Compound; Space group; System; Theory; Migration barrier for interstitial Li along the easiest path, by a learned potential [eV]
CaNb3O6; #71; ion: Li, by: interstitial, directions: 1; a learned potential (on structures that it relaxed and DFT didn't); 2.42